{"compound": "YZnGa5", "space_group": "P4/mmm", "system": "Sn at the Ga position (11-fold site), 1 in 20", "method": "r2SCAN+SOC", "density of states within about 0.4 eV of the Fermi level [states/eV per atom]": 0.343}
{"compound": "Mg9AlPd4Cu2", "space_group": "P1", "system": "close pair", "method": "DFT-LDA", "remark": "doubtful: it includes the strain energy of another functional's geometry", "interaction energy of the pair (negative for attraction) [eV]": 0.133}